Simulation summary

At the r2SCAN meta-GGA level, a substitutional P impurity at the O site (PO) in baddeleyite-type hafnium(IV) oxide (on O bonded to 4 Hf at 2.20 Å on average, magnetization 0 μB per cell at charge +3 and 1 μB per cell at charge +2, not the lowest-energy form at charge +2) (remark: it has rearranged away from the named sites; one charge is never the lowest (negative U); from an extrapolated curve; such barriers missed their lab check, and real ones can be far lower) shows a classical electron capture barrier at charge +3 from the configuration coordinate diagram of 0.00 eV and a Marcus barrier for electron capture in charge state +3 of 0.00 eV.